amorphous InGaZnO4 with a low mass density of 5.53 g cm⁻³, H atom (neighbours Ga at 1.66 Å (which has 3 O), In at 2.17 Å (3 O), In at 2.34 Å (5 O); nearest O at 2.54 and 2.73 Å) at an O vacancy holding one H (charge 0; as H on metal; the missing O was bonded to 2 In, 1 Ga and 1 Zn; nearest metals Ga at 1.8 Å, In at 2.0 Å, In at 2.5 Å, Zn at 2.6 Å and In at 3.2 Å) by r²SCAN (remark: not checked against measurements; a learned potential made the glass; this form is never the stable one in HSE06) -> A_iso(¹H) 101 MHz, smallest-magnitude principal value of the ¹H hyperfine tensor 94.0 MHz, ¹H hyperfine coupling tensor principal component (intermediate in magnitude) 96.0 MHz, ¹H HFCC (largest-magnitude principal component) 112 MHz
amorphous In-Ga-Zn-O (In:Ga:Zn = 1:1:4), H atom (neighbours Zn at 1.60 Å (which has 3 O), Zn at 1.89 Å (4 O); nearest O at 2.78 and 2.78 Å) at an O vacancy holding one H (charge 0; as H on metal; the missing O was bonded to 1 Ga and 2 Zn; nearest metals Zn at 1.7 Å, Ga at 1.8 Å, Zn at 2.1 Å, Zn at 3.1 Å and Zn at 3.2 Å) by r²SCAN (remark: not checked against measurements; a learned potential made the glass; it may ionize in a larger cell; this form is never the stable one in HSE06) -> A_iso(¹H) 150 MHz, smallest-magnitude principal value of the ¹H hyperfine tensor 147 MHz, ¹H hyperfine coupling tensor principal component (intermediate in magnitude) 148 MHz, ¹H HFCC (largest-magnitude principal component) 155 MHz
amorphous In-Ga-Zn oxide (In:Ga:Zn = 10:1:1), H atom (neighbours Ga at 1.64 Å (which has 4 O), In at 2.16 Å (5 O); nearest O at 2.61 and 2.66 Å) at an O vacancy holding one H (charge 0; as H on metal; the missing O was bonded to 3 In and 1 Ga; nearest metals Ga at 1.8 Å, In at 2.3 Å, In at 2.5 Å, In at 2.8 Å and In at 3.5 Å) by HSE06 on r²SCAN geometries (remark: not checked against measurements; a learned potential made the glass; it may ionize in a larger cell; this form is never the stable one in HSE06) -> A_iso(¹H) 19.7 MHz, smallest-magnitude principal value of the ¹H hyperfine tensor 16.9 MHz, ¹H hyperfine coupling tensor principal component (intermediate in magnitude) 17.7 MHz, ¹H HFCC (largest-magnitude principal component) 24.6 MHz
amorphous In-Ga-Zn-O (In:Ga:Zn = 5:1:6), H atom (neighbours In at 1.78 Å (which has 4 O); nearest O at 2.45 and 2.47 Å) at an O vacancy with one H 2.7 Å away (charge 0; as H on metal; the missing O was bonded to 2 In and 2 Zn; the metals nearest to the vacant site are In at 2.0 Å, Zn at 2.0 Å, In at 2.2 Å, Zn at 2.7 Å and Ga at 3.6 Å) by HSE06 on r²SCAN geometries (remark: not checked against measurements; a learned potential made the glass; this form is never the stable one in HSE06) -> A_iso(¹H) 60.1 MHz, smallest-magnitude principal value of the ¹H hyperfine tensor 58.8 MHz, ¹H hyperfine coupling tensor principal component (intermediate in magnitude) 59.1 MHz, ¹H HFCC (largest-magnitude principal component) 62.5 MHz
amorphous In-Ga-Zn-O (In:Ga:Zn = 4:2:3), H that isn't a hydroxyl's at an O vacancy holding one H (charge 0; with one electron trapped on metals) by r²SCAN (remark: not checked against measurements; a learned potential made the glass; such forms are almost never the stable ones; most sites may ionize in a larger cell; some sites have a separate and much higher structure than the next lower charge's) -> ⟨a_iso(¹H)⟩ over 12 sites 110 MHz, lowest isotropic hyperfine constant of ¹H across 12 sites 7.0 MHz, maximum ¹H Fermi contact term among 12 sites 383 MHz, ¹H isotropic hyperfine coupling (A_iso) scatter (1σ, N = 12 sites) 102 MHz
amorphous In-Ga-Zn-O (In:Ga:Zn = 2:1:1), H atom (neighbours Ga at 1.73 Å (which has 3 O), In at 1.91 Å (3 O); nearest O at 2.58 and 2.66 Å) at an O vacancy holding one H (charge 0; as H on metal; the missing O was bonded to 2 In and 1 Ga; nearest metals In at 1.7 Å, Ga at 2.0 Å, In at 2.2 Å, Zn at 3.8 Å and In at 3.9 Å) by HSE06 on r²SCAN geometries (remark: not checked against measurements; a learned potential made the glass; it may ionize in a larger cell; this form is never the stable one in HSE06) -> A_iso(¹H) 213 MHz, smallest-magnitude principal value of the ¹H hyperfine tensor 207 MHz, ¹H hyperfine coupling tensor principal component (intermediate in magnitude) 212 MHz, ¹H HFCC (largest-magnitude principal component) 220 MHz
amorphous In-Ga-Zn-O (In:Ga:Zn = 1:3:6), H atom (neighbours Ga at 1.56 Å (which has 3 O), Zn at 1.98 Å (4 O); nearest O at 2.17 and 2.59 Å) at an O vacancy holding one H (charge 0; as H on metal; the missing O was bonded to 1 In, 2 Ga and 1 Zn; nearest metals Zn at 1.7 Å, Ga at 1.9 Å, Ga at 2.3 Å, In at 2.7 Å and Ga at 3.2 Å) by r²SCAN (remark: not checked against measurements; a learned potential made the glass; it may ionize in a larger cell; this form is never the stable one in HSE06) -> A_iso(¹H) 13.6 MHz, smallest-magnitude principal value of the ¹H hyperfine tensor 12.0 MHz, ¹H hyperfine coupling tensor principal component (intermediate in magnitude) 13.3 MHz, ¹H HFCC (largest-magnitude principal component) 15.6 MHz
a-GaZnO (Ga:Zn = 5:1), H atom (neighbours Ga at 1.65 Å (which has 4 O), Ga at 1.95 Å (3 O); nearest O at 2.55 and 2.58 Å) at an O vacancy holding one H (charge 0; as H on metal; the missing O was bonded to 3 Ga; nearest metals Ga at 1.8 Å, Ga at 1.9 Å, Ga at 2.5 Å, Ga at 3.0 Å and Zn at 3.0 Å) by r²SCAN (remark: not checked against measurements; a learned potential made the glass; this form is never the stable one in HSE06) -> A_iso(¹H) 65.6 MHz, smallest-magnitude principal value of the ¹H hyperfine tensor 57.6 MHz, ¹H hyperfine coupling tensor principal component (intermediate in magnitude) 59.2 MHz, ¹H HFCC (largest-magnitude principal component) 80.0 MHz
a-InGaO (In:Ga = 1:2), H atom (neighbours Ga at 1.62 Å (which has 4 O), Ga at 1.93 Å (5 O); nearest O at 2.44 and 2.59 Å) at an O vacancy holding one H (charge 0; as H on metal; the missing O was bonded to 3 Ga; nearest metals Ga at 1.6 Å, Ga at 2.2 Å, Ga at 2.6 Å, Ga at 2.8 Å and Ga at 3.1 Å) by HSE06 on r²SCAN geometries (remark: not checked against measurements; a learned potential made the glass; this form is never the stable one in HSE06) -> A_iso(¹H) 21.5 MHz, smallest-magnitude principal value of the ¹H hyperfine tensor 20.4 MHz, ¹H hyperfine coupling tensor principal component (intermediate in magnitude) 20.7 MHz, ¹H HFCC (largest-magnitude principal component) 23.3 MHz